Simulation summary

Formula, Case, Theory, Remark, Initial-state energy (molecule next to the bond) referenced to the free gas and the bare glass [eV]
In2O3 in the amorphous state, "reaction In-O + H2O → In-OH + H-O of one molecule with one In-O bond, at one representative 2.23 Å In–O bond, attacked In coordinated by 6 O, leaving O by 4 In at 101°, 103° and 114° to that bond", r2SCAN+rVV10, not checked against measurements; a learned potential made the glass; other bonds change too; the search is unsure in glasses with a metal; includes a lasting rearrangement of the glass, -0.07